{"compound": "intermetallic CrAu8Al2", "space_group": "#12", "method": "r²SCAN", "quadrupole coupling size (Al) [MHz]": 4.55, "highest NQR line (Al) [MHz]": 1.34}
{"compound": "intermetallic VMnAl", "space_group": "#107", "method": "r²SCAN", "quadrupole coupling size (Mn) [MHz]": 8.87, "highest NQR line (Mn) [MHz]": 2.66, "field gradient Vzz (Al) [×10²¹ V/m²]": -0.92, "field gradient's asymmetry (Al)": 0.00, "quadrupole coupling size (Al) [MHz]": 3.25, "highest NQR line (Al) [MHz]": 0.974}
{"compound": "Ca2LaTaN4", "space_group": "Pmn21", "method": "r²SCAN", "quadrupole coupling size (La) [MHz]": 29.7, "highest NQR line (La) [MHz]": 6.30, "field gradient Vzz (Ta) [×10²¹ V/m²]": 24.0, "field gradient's asymmetry (Ta)": 0.28, "quadrupole coupling size (Ta) [MHz]": 1839, "highest NQR line (Ta) [MHz]": 391}
{"compound": "intermetallic TiNbGa6", "space_group": "#123", "method": "r²SCAN", "quadrupole coupling size (Nb) [MHz]": 40.7, "highest NQR line (Nb) [MHz]": 6.79}
{"compound": "CsLaTeBr2", "space_group": "Cmcm", "method": "r2SCAN+rVV10", "quadrupole coupling size (Br) [MHz]": 42.4, "highest NQR line (Br) [MHz]": 21.3}
{"compound": "NbMn2B4", "space_group": "Immm", "method": "r²SCAN", "quadrupole coupling size (Mn) [MHz]": 22.1, "highest NQR line (Mn) [MHz]": 6.38}
{"compound": "gadolinium technetium phosphide GdTc2P2", "space_group": "#139", "method": "r²SCAN", "quadrupole coupling size (Tc) [MHz]": 24.5, "highest NQR line (Tc) [MHz]": 4.09, "field gradient Vzz (P) [×10²¹ V/m²]": 4.95, "field gradient's asymmetry (P)": 0.00}
{"compound": "intermetallic Ba2PdZn6Ga", "space_group": "#166", "method": "r²SCAN", "quadrupole coupling size (Pd) [MHz]": 25.0, "highest NQR line (Pd) [MHz]": 7.51, "field gradient Vzz (Zn) [×10²¹ V/m²]": -6.78, "field gradient's asymmetry (Zn)": 0.00, "quadrupole coupling size (Zn) [MHz]": 20.0, "highest NQR line (Zn) [MHz]": 6.00}